Task: estimate the r2SCAN+rVV10 result for HgZnTe$_{2}$ (R3m, #160) (remark: doubtful: it includes the strain energy of another functional's geometry).
Answer: E$_{form}$ -0.31 eV/atom